ZnBe3Se4 (P-43m), holes by HSE06 + SOC → Seebeck coefficient S at T = 600 K and doping concentration 1e+18 cm⁻³ 602 μV/K, Seebeck coefficient S at T = 600 K and doping concentration 1e+19 cm⁻³ 405 μV/K, Seebeck coefficient S at T = 600 K and doping concentration 1e+20 cm⁻³ 218 μV/K, Seebeck coefficient S at T = 600 K and doping concentration 1e+21 cm⁻³ 85 μV/K
ScSb3S6 (P21/m), electrons by r2SCAN + SOC (remark: The undoped crystal's own electrons and holes change the coefficient by 10 μV/K or more up to 10¹⁸ per cm³ at 900 K, and the second set's often at heavier doping and lower temperature too. Those values hang on the gap, and on giving electrons and holes the same relaxation time. r2SCAN usually makes a gap too narrow. HSE06 gives these bands a gap of 1.38 eV) → Seebeck coefficient S at T = 600 K and doping concentration 1e+18 cm⁻³ -575 μV/K, Seebeck coefficient S at T = 600 K and doping concentration 1e+19 cm⁻³ -377 μV/K, Seebeck coefficient S at T = 600 K and doping concentration 1e+20 cm⁻³ -183 μV/K, Seebeck coefficient S at T = 600 K and doping concentration 1e+21 cm⁻³ -44 μV/K